Mg9Si5 (P63/m), Pt substituting for Si (site 3 of 3), 1 in 10 / TM (remark: doubtful: it includes the strain energy of another functional's geometry) / substitution energy -0.85 eV